DFT results

1. SiU (Pnma): r2SCAN meta-GGA E_f -0.4 eV/atom; vs experimental value: formation enthalpy = -80.3 kJ/mol (orthorhombic)
2. BCo (Cmcm), non-spin-polarized: DFT (PBE) calculated density 7.42 g/cc, energy of cohesion 6.01 eV/atom, density of states at the Fermi energy 0.35 per eV per atom; vs experimental value: BCo (orthorhombic, Pnma): density = 7.25 g/cm³
3. Ca₂Cl₅Ge₂I (P-3m1): HSE06 hybrid DFT theoretical smallest direct gap 0.55 eV
4. C₂ClCsN₂Ni (I4/mmm): r2SCAN meta-GGA volume 20 Å^3/atom
5. Li₄O₅Te (I4/m): r2SCAN+rVV10 magnetic moment 0.0 μB per atom
6. CITh (C2/m): r2SCAN+rVV10 E_f -1.0 eV/atom
7. B₄W (P6₃/mmc): DFT (PBE) theoretical E_gap 0.0 eV
8. OsSe2 (Pa-3): HSE06+D3 magnetic moment 0.0 μB per atom
9. Sr3Sc2O5Cl2 (I4/mmm): DD-r2SCANH with spin-orbit coupling theoretical E_gap 7.2 eV
10. In₄Ir₂LaPt (P4/mmm): r2SCAN meta-GGA magnetic moment 0.0 μB per atom
11. CaMg₂Si₂ (P4/mmm), non-spin-polarized: r2SCAN meta-GGA modulus of rigidity 42 GPa, Young modulus 102 GPa
12. Fe₂MnSb₂Ti (Pmm2): DFT (PBE) calculated density 7.25 g/cc, decomposition energy (negative if stable) 378 meV per atom, energy of cohesion 3.88 eV/atom, density of states at the Fermi energy 0.78 per eV per atom